| crystal | space group | system | measured | method | remark | result |
|---|---|---|---|---|---|---|
| Sn<sub>2</sub>ZrF<sub>8</sub> | P-1 | - | - | r2SCAN+rVV10 | - | calculated density 4.65 g/cm^3; signed distance to the hull of all other phases (positive above) 40 meV per atom; cohesive energy (E<sub>coh</sub>) 4.97 eV/atom |
| WYN<sub>2</sub> | P-1 | (010) facet | - | r²SCAN | - | E<sub>surf</sub> 1.65 J m⁻² |
| Fe7InN2 | Fm-3m | - | - | r²SCAN | - | E<sub>f</sub> 0.00 eV/atom |
| MnMg<sub>2</sub>F<sub>6</sub> | P4<sub>2</sub>/mnm | neutral Mn vacancy, manganese chemical potential at its upper limit | - | r2SCAN+rVV10 | - | formation enthalpy 5.00 eV |
| Ta<sub>8</sub>InLa<sub>7</sub>O<sub>8</sub>N<sub>16</sub> | Cm | (010) facet | - | r²SCAN | - | E<sub>surf</sub> 1.43 J m⁻² |
| V<sub>3</sub>Nb<sub>5</sub>S<sub>20</sub> | Cm | - | - | r2SCAN+rVV10 | - | magnetic moment 0.00 μB/atom |
| BiAg<sub>3</sub>Te<sub>4</sub> | C2/m | - | - | r2SCANh | - | cell volume per atom 27.9 A^3/atom |
| inverse spinel MgGa2O4 | Imma | - | - | HSE | - | calculated direct gap E<sub>g</sub>^dir 4.53 eV |
| Ba8ZrTi7O24 | I4mm | neutral O vacancy | - | r²SCAN | unsure | M<sub>tot</sub>(with vacancy) − M<sub>tot</sub>(pristine) 0.00 Bohr magnetons |
| Sr(OH)<sub>2</sub> (strontium dihydroxide) | Pnma | - | formation enthalpy -959.4 kJ/mol (298 K) | HSE06+D3 | - | E<sub>f</sub> -1.97 eV/atom |
| Mn3Ru13 | Amm2 | (211) surface | - | r²SCAN | - | E<sub>surf</sub> 2.72 J m⁻² |
| NbCoSr<sub>4</sub>O<sub>8</sub> | Cmmm | - | - | r2SCAN+rVV10 | - | equilibrium crystal shape (ECS) elongation 1.02; flatness of the equilibrium crystal shape 1.4; dominant facet family's share of the equilibrium crystal shape (ECS) area 39 %; Wulff-averaged surface energy 1.25 J m⁻²; 5 nm particle formation energy -2.781 eV/atom; equilibrium crystal shape (ECS) sphericity Ψ 0.89 |